Computed values

Within r²SCAN, the neutral point defect V$_{\mathrm{N}}$ in Hf6 N2 O1 (P$\bar{3}$1m, trigonal) (27-atom cell) is found to have an average outward displacement of the defect's nearest neighbors of 0.058 Å and a maximum host-atom displacement of 0.061 Å.
Within r²SCAN, the neutral point defect V$_{\mathrm{Zn}}$ (site 4 of 5) in Cd5 S8 Se2 Zn5 (Cm, monoclinic) (40-atom cell) is found to have an average outward displacement of the defect's nearest neighbors of -0.073 Å and a maximum host-atom displacement of 0.236 Å.
Within r²SCAN, the neutral point defect V$_{\mathrm{P}}$ (site 3 of 3) in La6 P5 S1 (C2/m, monoclinic) (36-atom cell) is found to have an average outward displacement of the defect's nearest neighbors of 0.076 Å and a maximum host-atom displacement of 0.083 Å.
A neutral S vacancy (site 4 of 4) in TaMo2SnS8 (P-6m2) (36-atom cell) was studied in r2SCAN+rVV10, where its average outward displacement of the defect's nearest neighbors equals 0.214 Å and its maximum host-atom displacement equals 0.565 Å.
A neutral Al-on-P antisite (site 1 of 2) in Al3NP2 (P63mc) (48-atom cell) was studied in r²SCAN, where its average outward displacement of the defect's nearest neighbors equals 0.158 Å and its maximum host-atom displacement equals 0.276 Å.
A neutral O vacancy in LiAlO2 (I41/amd) (40-atom cell) was studied in r²SCAN, where its average outward displacement of the defect's nearest neighbors equals -0.012 Å and its maximum host-atom displacement equals 0.071 Å.
Within r²SCAN, the neutral point defect V$_{\mathrm{N}}$ (site 1 of 3) in Mo5 N3 W1 (P3m1, trigonal) (36-atom cell) is found to have an average outward displacement of the defect's nearest neighbors of -0.086 Å and a maximum host-atom displacement of 0.092 Å.
Within r²SCAN, the neutral point defect V$_{\mathrm{N}}$ (site 1 of 4) in N4 Nb7 Ta1 (P3m1, trigonal) (48-atom cell) is found to have an average outward displacement of the defect's nearest neighbors of 0.017 Å and a maximum host-atom displacement of 0.029 Å.
A neutral Li vacancy in FrLiMgTe2 (I-4m2) (25-atom cell) was studied in r²SCAN, where its average outward displacement of the defect's nearest neighbors equals 0.055 Å and its maximum host-atom displacement equals 0.075 Å.
Within r²SCAN, a neutral O vacancy in MgYSc2O (P4/mmm) (30-atom cell) is found to have an average outward displacement of the defect's nearest neighbors of 0.045 Å and a maximum host-atom displacement of 0.081 Å.
Within r²SCAN, a neutral Tl vacancy (site 1 of 2) in NaTl3Br4 (Cmmm) (32-atom cell) is found to have an average outward displacement of the defect's nearest neighbors of 0.112 Å and a maximum host-atom displacement of 0.121 Å.
Within r²SCAN, a neutral As vacancy (site 2 of 2) in Ga2AsSb (P1) (32-atom cell) is found to have an average outward displacement of the defect's nearest neighbors of -0.236 Å and a maximum host-atom displacement of 1.055 Å.
Within r²SCAN, the neutral point defect V$_{\mathrm{Ga}}$ (site 2 of 3) in Ga3 In4 P7 (Cm, monoclinic) (42-atom cell) is found to have an average outward displacement of the defect's nearest neighbors of -0.116 Å and a maximum host-atom displacement of 0.482 Å.
Within r²SCAN, the neutral point defect Pb$_{\mathrm{Se}}$ (site 6 of 6) in Mg1 Pb3 Se6 Sn2 (P3m1, trigonal) (36-atom cell) is found to have an average outward displacement of the defect's nearest neighbors of 0.126 Å and a maximum host-atom displacement of 0.266 Å.
Within r²SCAN, the neutral point defect Au$_{\mathrm{Cu}}$ in Au1 Ba1 Cu1 (P$\bar{6}$m2, hexagonal) (24-atom cell) is found to have an average outward displacement of the defect's nearest neighbors of 0.179 Å and a maximum host-atom displacement of 0.179 Å.
The neutral point defect V$_{\mathrm{Au}}$ (site 1 of 4) in Au9 Mg2 Zn1 (P4/mmm, tetragonal) (24-atom cell) was studied in r²SCAN, where its average outward displacement of the defect's nearest neighbors equals -0.051 Å and its maximum host-atom displacement equals 0.085 Å.
The neutral point defect V$_{\mathrm{Cu}}$ (site 1 of 2) in Cu2 Ni1 Sr1 (R3m, rhombohedral) (32-atom cell) was studied in r²SCAN, where its average outward displacement of the defect's nearest neighbors equals -0.051 Å and its maximum host-atom displacement equals 0.069 Å.
The neutral point defect V$_{\mathrm{Si}}$ (next to 2 Ge and 2 Si) in C1 Ge2 Si1 (Pm, monoclinic) (24-atom cell) was studied in r²SCAN, where its average outward displacement of the defect's nearest neighbors equals -0.081 Å and its maximum host-atom displacement equals 0.551 Å.
Within r2SCAN+D3(BJ), a neutral Se vacancy (site 2 of 2) in Sn4S3Se2Te3 (P3m1) (36-atom cell) (remark: doubtful: a reported test of magnetic order or of stability may not show what is said of it) is found to have an average outward displacement of the defect's nearest neighbors of -0.471 Å and a maximum host-atom displacement of 1.354 Å.
A neutral C vacancy (next to 3 Nb and 3 Ta) in Ta5Nb3C4 (Cm) (36-atom cell) was studied in r²SCAN, where its average outward displacement of the defect's nearest neighbors equals 0.040 Å and its maximum host-atom displacement equals 0.065 Å.
Within r²SCAN, the neutral point defect V$_{\mathrm{Rh}}$ in Rh1 Ti2 (Cmcm, orthorhombic) (36-atom cell) (remark: doubtful: the result may have an error that comes from the set-up or the analysis) is found to have an average outward displacement of the defect's nearest neighbors of -0.113 Å.
The neutral point defect Vac$_{\mathrm{Pt}}$ in Ga1 Pt1 V1 (I4mm, tetragonal) (27-atom cell) was studied in r²SCAN, where its average outward displacement of the defect's nearest neighbors equals -0.050 Å and its maximum host-atom displacement equals 0.081 Å.
The neutral point defect V$_{\mathrm{Mg}}$ (site 2 of 7) in Mg14 Ni1 Sn1 (Amm2, orthorhombic) (32-atom cell) was studied in r²SCAN, where its average outward displacement of the defect's nearest neighbors equals -0.027 Å and its maximum host-atom displacement equals 0.102 Å.
The neutral point defect V$_{\mathrm{Ti}}$ in Al4 Co1 Ti1 (Amm2, orthorhombic) (36-atom cell) was studied in r²SCAN, where its average outward displacement of the defect's nearest neighbors equals -0.056 Å and its maximum host-atom displacement equals 0.280 Å.
Within r²SCAN, the neutral point defect Mg$_{\mathrm{Ag}}$ (8-fold site) in Ag3 Mg2 Sc3 (P$\bar{1}$, triclinic) (32-atom cell) is found to have an average outward displacement of the defect's nearest neighbors of 0.095 Å and a maximum host-atom displacement of 0.162 Å.
The neutral point defect V$_{\mathrm{Si}}$ in Ba1 Ge2 Mg4 Si1 (P4/mmm, tetragonal) (32-atom cell) was studied in r²SCAN, where its average outward displacement of the defect's nearest neighbors equals -0.029 Å and its maximum host-atom displacement equals 0.035 Å.
Within r²SCAN, a neutral P vacancy (site 2 of 2) in In6P2As3Sb (P1) (24-atom cell) is found to have an average outward displacement of the defect's nearest neighbors of -0.081 Å and a maximum host-atom displacement of 0.593 Å.
Within GGA-PBEsol, the neutral point defect V$_{\mathrm{Co}}$ (site 5 of 5) in Co14 Ir1 Ni1 (P4/mmm, tetragonal) (32-atom cell) is found to have an average outward displacement of the defect's nearest neighbors of -0.019 Å and a maximum host-atom displacement of 0.056 Å.
Within r²SCAN, a neutral In-on-La antisite in La2Pt3InGa4 (P-4m2) (30-atom cell) is found to have an average outward displacement of the defect's nearest neighbors of 0.009 Å and a maximum host-atom displacement of 0.135 Å.
Within r²SCAN, the neutral point defect V$_{\mathrm{La}}$ in Cu1 La1 Mg1 (P$\bar{6}$2m, hexagonal) (27-atom cell) is found to have an average outward displacement of the defect's nearest neighbors of -0.049 Å and a maximum host-atom displacement of 0.352 Å.
Within r²SCAN, the neutral point defect V$_{\mathrm{Pt}}$ (site 3 of 3) in Al1 Ca2 Ga3 Pt4 (P$\bar{4}$m2, tetragonal) (30-atom cell) is found to have an average outward displacement of the defect's nearest neighbors of -0.026 Å and a maximum host-atom displacement of 0.121 Å.
A neutral Mn vacancy in K3Mn2O8 (R-3m) (26-atom cell) was studied in r²SCAN, where its average outward displacement of the defect's nearest neighbors equals -0.331 Å and its maximum host-atom displacement equals 0.442 Å.